crystal & symmetry & system & theory & remark & result \\
\hline
α-GaN & - & Sb-on-N substitution, charge +2, spin 1, about C1 symmetry, nucleus: N with 4 Ga at 1.91 to 1.98 Å, 3.16 Å from the atom with the most spin & PBEsol on HSE06 geometries & the ground state is unsure & isotropic part of the nitrogen-14 hyperfine tensor 5.08 MHz; b(¹⁴N) in A∥ = a + 2b 2.54 MHz; e²Qq/h (¹⁴N) 0.66 MHz; Voronoi atomic spin population ρ 0.102 electrons \\
beta-Si$_{3}$N$_{4}$ & P6$_{3}$/m, #176 & O-on-N substitution next to a Ge-on-Si substitution, charge 0, spin 1/2, on the N site with 3 Si at a mean 1.73 Å, about Cs symmetry, nucleus: N with 2 Si at 1.72 Å and 1 Ge at 1.86 Å, 1.86 Å from the atom with the most spin, mean of 2 alike & DD-PBE0 on HSE06 geometries & this charge is never the stable one & isotropic part of the nitrogen-14 hyperfine tensor 13.7 MHz; b(¹⁴N) in A∥ = a + 2b 4.38 MHz; e²Qq/h (¹⁴N) -2.47 MHz; Voronoi atomic spin population ρ 0.080 electrons \\
wurtzite AlN & - & P-on-Al substitution, charge -3, spin 1/2, about C1 symmetry, nucleus: N with 3 Al at 1.79 to 1.80 Å, 2.65 Å from the atom with the most spin & r2SCAN on HSE06 geometries & this charge is never the stable one; in a test radical the isotropic part was over 25% off the all-electron value & isotropic part of the nitrogen-14 hyperfine tensor 36.4 MHz; b(¹⁴N) in A∥ = a + 2b 7.06 MHz \\
Si2N2O & Cmc21 & Al on Si's site next to interstitial H, charge -1, spin 1/2, about C1 symmetry, nucleus: N with 2 Si at 1.68 Å and 1 Al at 1.84 Å, 2.46 Å from the atom with the most spin & PBEsol on HSE06 geometries & this charge is never the stable one & isotropic part of the nitrogen-14 hyperfine tensor 8.44 MHz; b(¹⁴N) in A∥ = a + 2b 2.94 MHz; Voronoi atomic spin population ρ 0.053 electrons \\